First-principles data

Calculations on Mg8Rh2Cu (C2/m) with DFT (r2SCAN) yield a volume per atom of 17.8 Å³/atom.

Calculations on YMgAu6 (C2/m) with DFT (r2SCAN) yield a resistivity × MFP, worst axis of 15.1 ×10⁻¹⁶ Ω m².

With DFT (r2SCAN), we obtain for TiMoN (P4/nmm, No. 129) a ratio of absorption cross-section to particle volume for a small sphere suspended in water at wavelengths of 400 to 700 nm of 13 μm²/μm³ and a ratio of absorption cross-section to particle volume for a small sphere suspended in water at wavelengths of 700 to 1350 nm of 4.6 μm²/μm³.

Calculations on Y2MgS4 (Cmc2_1, No. 36) with DFT (r2SCAN) yield a 4d-projected electron count per Y site in the occupied bands of 1.7, a 3p-projected electron count per S site in the occupied bands of 4.9 and an occupied S 3p band center relative to the valence band maximum of -2.10 eV.